| formula | system | functional | free electrons' plasma energy by DMFT [eV] | plasma edge by DMFT [eV] | ε1 at 1064 nm by DMFT | ε2 at 1064 nm by DMFT |
|---|---|---|---|---|---|---|
| cubic SrNbO3 | u: 2.4, j: 0.0, wavelength: 1064 | PBEsol+DMFT | 4.26 | 1.91 | -9 | 1.7 |